Calculated properties

compound, symmetry, case, method, remark, result
cubic BaSnO3, Pm-3m, F on O's site, HSE06, further charges may be stable, (0/1+) charge transition level above the VBM 2.51 eV; (0/1+) charge transition level below the CBM 0.00 eV
chromium thorium sulfide (CrThS3), Pnma, "(0 1 0) face, terminated by a half-occupied layer of Cr, with S beneath, from the bulk band edges", HSE06, -, conduction band minimum below the vacuum level 4.05 eV